Simulation summary

HSE06 predicts that a complex of an Y-on-Hf substitution and a Sn-on-Hf substitution in monoclinic HfO2 (charge 0, spin 1/2, about C1 symmetry, nucleus: Y with 7 O at 2.15 to 2.39 Å, part of the defect, 4.5 Å from the atom with the most spin) (remark: the isotropic part lacks core polarization) has an yttrium-89 principal hyperfine coupling closest to zero of -8.22 MHz, a ⁸⁹Y principal hyperfine coupling constant (intermediate in magnitude) of -8.28 MHz and an yttrium-89 principal hyperfine coupling of greatest magnitude of -16.0 MHz. r2SCAN+rVV10 gives the band of the Si-H stretch of SiH bonded to three Si (one mode per cell) at the reacting site after the step GeH4(g) → GeH3* + H* (at the two atoms of one dimer (bare Si and bare Si)) on silicon (001) (clean, 2x1 reconstruction) (slab model with a cell area of 2.4 nm²) (remark: not checked against measurements; the product may have lower forms) an integrated IR absorption intensity per cell, polarised along the surface normal of 15 km/mol.